* VNiGe in Pnma: r2SCAN + SOC orbital moments (spins along a, V) -0.013 μB
* 4H-germanium, substitutional N, 4f (1/3, 2/3, z) with z = 0.16: HSE06 (remark: further charges may be stable) transition level above valence band (+1/-1) 0.23 eV, transition level below conduction band (+1/-1) 0.34 eV
* Co-Rh-Ir compound CoRh2Ir in I-4m2: r²SCAN quadrupole coupling size (Ir) 47.8 MHz, highest NQR line (Ir) 23.9 MHz
* calcium hexaluminate in P63/mmc, CB electrons: r2SCAN + SOC highest power factor over relaxation time (300 K) 2.8 ×10¹⁰ W/(m K² s), highest power factor over relaxation time (600 K) 7.3 ×10¹⁰ W/(m K² s), highest power factor over relaxation time (900 K) 12 ×10¹⁰ W/(m K² s)
* yttrium cobalt iron oxide Y2CoFeO6 in C2/m: r2SCAN+U mean electron effective mass 1.20 electron masses
* Cu2HgSnSeS3 in Cm: GW (G₀W₀@HSE06) calculated least direct gap 0.76 eV
* uranium nickel silicide UNiSi in Pnma: r²SCAN states at the Fermi level per eV per atom of its element (U 6d) 0.36, states at the Fermi level per eV per atom of its element (U 5f) 1.26, states at the Fermi level per eV per atom of its element (Ni 3d) 0.25, states at the Fermi level per eV per atom of its element (Si 3p) 0.083
* Nb-Mn-Ni-Pt compound NbMnNiPt in Pmmm: r²SCAN field gradient's asymmetry (Nb) 0.59, field gradient's asymmetry (Mn) 0.24
* Mn-Pd-Pt compound Mn2Pd2Pt in Immm: r2SCAN + SOC orbital moments (spins along [1 0 0.52], Mn) 0.018 μB, orbital moments (spins along b, Mn) 0.020 μB
* romarchite (tin(II) oxide), F-for-O substitution neighboring interstitial H: HSE06 binding energy (positive if they attract) (F_O(+1) + H_i(+1) + 2 e⁻ → F_O–H_i(0)) 0.71 eV
* gold tin sulfide AuSnS2 in R-3m: r2SCAN+rVV10 field gradient Vzz (Au) -47.3 ×10²¹ V/m², field gradient's asymmetry (Au) 0.00, quadrupole coupling size (Au) 626 MHz, highest NQR line (Au) 313 MHz
* indium aluminum nitride In3AlN4 in Cm, In antisite on the Al site, Δμ from equilibrium with the host's decomposition products: r2SCAN with HSE06 band edges (remark: Its formation energy is below zero at every Fermi level, so either the crystal takes up this defect in bulk, or a competing phase that would limit it isn't listed) formation energy with Fermi level in mid gap -0.63 eV